| Compound | Space group | Functional | Remark | Highest zone-center phonon frequency [cm⁻¹] |
|---|---|---|---|---|
| cubic perovskite BaSiO₃ | Pm-3m, no. 221 | LDA | without LO-TO splitting | 528 |
| monoclinic Ca₂Zn₂SeS₃ | C2, no. 5 | r2SCAN | without LO-TO splitting | 331 |